First-principles data

Compound  Symmetry  System  Method  Remark  Result  measured
α-WSi₂  -  (001) facet, 11.7-Å-thick slab  AM05  -  density of states within about 0.2 eV of the Fermi level 0.513 states/eV per atom  -
AlMoSi  P3₂12, No. 153  (0001) facet, 11.0-Å-thick slab  DFT (PBEsol)  -  calculated band gap 0.00 eV  -
SnGeTe₂  R3m, No. 160  (112̄0) facet, 8.6-Å-thick slab  r2SCAN meta-GGA  doubtful: it includes the strain energy of another functional's geometry  surface energy 0.19 J/m2  -
PtPdMg2  C2/m  -  DFT (PBE)  -  volume 16.6 Å³/atom  -
Pb₃S₂Se  Immm, No. 71  (010) facet, 12.0-Å-thick slab  DFT (PBEsol)  -  surface energy 0.22 J/m2  -
B2 TiRu  -  (110) facet, 10.9-Å-thick slab  revPBE  -  work function 4.31 eV  -
TiHf₂ZrO₈  P1̄, No. 2  -  optB88-vdW  -  volume 12.3 Å³/atom  -
Al₂O₃  Pnnm, No. 58  (010) facet, 19.4-Å-thick slab  r2SCAN meta-GGA  -  electron affinity 4.05 eV  Al2O3 (amorphous): electron affinity 3 eV
Al₂SbAs  P4̄m2, No. 115  neutral vacant antimony site (VSb), 32-atom supercell, referenced to the pure elements  PET-OMat-S+D3(BJ) (machine-learned potential)  -  formation energy 2.48 eV  -
AlGa₃InP₅  R3m, No. 160  -  r2SCAN meta-GGA  -  formation energy -0.51 eV/atom  -
NiPtGe  I4̄m2, No. 119  (100) facet, 5.8-Å-thick slab  DFT (PBEsol)  doubtful  density of states within about 0.2 eV of the Fermi level 0.381 states/eV per atom  -
SnTiSe₄  P3̄m1, No. 164  -  vdW-DF-cx  -  density of states within about 0.4 eV of the Fermi level 0.265 states/eV per atom  -